Simulation summary

compound, system, functional, remark, O K-edge σ_abs at peak 1 of 2 [Mb], O K-edge absorption cross section at the 2nd of 2 peaks [Mb]
low-density a-InGaZnO4 (ρ = 5.24 g/cm³), "O atom (of a hydroxyl; neighbours Zn at 2.03 Å (which has 4 O), Zn at 2.11 Å (4 O), Zn at 2.12 Å (4 O); H at 0.971 Å; 0.97 Å from the defect) at interstitial H (charge +1; as a hydroxyl; nearest metals Zn at 2.5 Å, Zn at 2.6 Å, Zn at 2.6 Å, In at 2.7 Å and In at 3.2 Å), 1 eV broadening, energy scale calibrated to ZnO's measured peak", r2SCAN with half a core hole, not checked against measurements; a learned potential made the glass; includes a lasting rearrangement of the glass, 1.30, 1.06